bare rutile TiO2(110), top Ti atom (originally bonded to 5 O) carrying 2 Me2amd (the surface has 2 H on its O atoms; Me2amd = N,N'-dimethylacetamidinate), 1.15 nm² cell by r2SCAN+rVV10 (remark: a state may be metastable; crowded by its periodic images; sensitive to the slab's thickness) -> Bader charge of the Ti atom 2.30 e, Q_Bader(ligands, total) -0.91 e, displacement of the Ti atom toward the vacuum 0.94 Å, d_min(Ti–surface) 1.93 Å, number of bonds still linking the Ti atom to the surface 4